| crystal | space group | case | theory | remark | formation energy [eV] |
|---|---|---|---|---|---|
| Lu4Se3S | Pm-3m | neutral Lu vacancy (next to 6 Se), 32-atom cell, from the pure elements | r2SCAN+D4 | - | -0.6 |
| Ga₃Al₃AsSb₅ | Pm, No. 6 | neutral antisite Sb on the Al sublattice (next to 1 As and 3 Sb), 24-atom supercell, referenced to the pure elements | MS-B86bl | doubtful: it includes the strain energy of another functional's geometry | 2.1 |
| BaLaNiBiO6 | Cm | neutral Ba vacancy, 40-atom cell, from the pure elements | r²SCAN | - | 7.5 |
| Ti₈C₂N₃ | C2/m, No. 12 | neutral N vacancy (site 2 of 2), 26-atom supercell, referenced to the pure elements | LDA | doubtful: it includes the strain energy of another functional's geometry | 5.7 |
| CdZn5S5Se | Cm | neutral S vacancy (site 4 of 5), 36-atom cell, from the pure elements | HSE06 | - | 4.0 |
| Y2Sc3InN6 | P2/m | neutral N vacancy (next to 2 Sc and 4 Y), 24-atom cell, from the pure elements | optB88-vdW | doubtful: it includes the strain energy of another functional's geometry | 4.2 |
| rubidium yttrium indium chloride RbYIn₂Cl₆ | R3, No. 146 | neutral H in an interstitial position, 30-atom supercell, referenced to the pure elements | GGA-PBEsol | - | 1.6 |
| scandium manganese aluminum silicide Sc₃MnAl₃Si₂ | P31m, No. 157 | neutral antisite Si on the Al sublattice, 27-atom supercell, referenced to the pure elements | HSE06 | not the ground state; doubtful: it includes the strain energy of another functional's geometry | 0.3 |
| TaMoS₃Se | R3m, No. 160 | neutral antisite Se on the S sublattice (site 2 of 3), 24-atom supercell, referenced to the pure elements | rVV10 | - | 0.7 |
| intermetallic Ti₂WCu | P4/mmm, No. 123 | neutral O in an interstitial position, 32-atom supercell, referenced to the pure elements | GGA-PBEsol | - | -3.7 |
| SnSiGe₂ | Pmm2, No. 25 | neutral antisite Sn on the Si sublattice (site 3 of 3), 32-atom supercell, referenced to the pure elements | AM05 | doubtful: it includes the strain energy of another functional's geometry | -0.1 |
| Cd2OS | Cmc21 | neutral Cd vacancy (4-fold site), 32-atom cell, from the pure elements | SCAN+rVV10 | doubtful: it includes the strain energy of another functional's geometry | 4.4 |
| Ti5V3C4 | Cm | neutral V vacancy (site 2 of 3), 36-atom cell, from the pure elements | GGA-PBEsol | - | 4.5 |
| Fr4AuBr3 | Cmmm | neutral Br vacancy (site 2 of 2), 32-atom cell, from the pure elements | r²SCAN | - | 4.2 |
| intermetallic Zr₂InGa₂ | P4/mbm, No. 127 | neutral antisite In on the Ga sublattice, 30-atom supercell, referenced to the pure elements | GGA-PBEsol | - | 1.2 |
| MgLa₂CBi | P4/mmm, No. 123 | neutral B in an interstitial position, 40-atom supercell, referenced to the pure elements | SCAN+rVV10 | doubtful: it includes the strain energy of another functional's geometry | 2.2 |
| ZrVRh6 | P4/mmm | neutral Zr vacancy, 32-atom cell, from the pure elements | MACE-MPA-0 (machine-learned potential) | - | 4.7 |
| HgZn₅S₄Se₂ | P1, No. 1 | neutral S vacancy (site 4 of 4), 24-atom supercell, referenced to the pure elements | HSE06 | doubtful: it includes the strain energy of another functional's geometry | 2.1 |
| In7GaP3As5 | P1 | neutral As vacancy (site 3 of 5), 32-atom cell, from the pure elements | r²SCAN | - | 2.8 |
| calcium silver fluoride CaAgF₃ | R3c, No. 161 | neutral antisite Ag on the Ca sublattice, 30-atom supercell, referenced to the pure elements | HSE06 | doubtful: it includes the strain energy of another functional's geometry | 8.7 |
| Y₆ZnGeN₈ | P4̄2m, No. 111 | neutral antisite Zn on the Y sublattice (site 3 of 3), 32-atom supercell, referenced to the pure elements | r²SCAN | - | 5.0 |
| Ta₄WC₂N₃ | Cm, No. 8 | neutral antisite C on the N sublattice (site 1 of 3), 30-atom supercell, referenced to the pure elements | GGA-PBEsol | - | 2.2 |
| SrSbAsO₆ | P312, No. 149 | neutral H in an interstitial position, 27-atom supercell, referenced to the pure elements | r²SCAN | - | 1.1 |
| intermetallic ZrMnPt₂ | P4/mmm, No. 123 | neutral C in an interstitial position, 32-atom supercell, referenced to the pure elements | optB88-vdW | doubtful: it includes the strain energy of another functional's geometry | 1.5 |